Simulation summary

crystal & space group & theory & result \\
\hline
Sr3Fe2O5F2 & I4/mmm & r2SCAN+U & incompressibility 118 GPa \\
Ni$_{2}$In$_{2}$Al & P$\bar{3}$m1 & PBEsol & ρ 7.80 g/cm3; ΔE vs. competing phases 45 meV/atom; DOS(E$_{F}$) 0.29 per eV per atom \\
Pd$_{4}$PbP$_{8}$ & P$\bar{1}$ & r²SCAN & formation enthalpy -0.39 eV atom⁻¹ \\
Ba$_{2}$La$_{8}$Al$_{2}$As$_{2}$O$_{3}$ & I4/mmm & r2SCAN+rVV10 & formation enthalpy -1.62 eV atom⁻¹ \\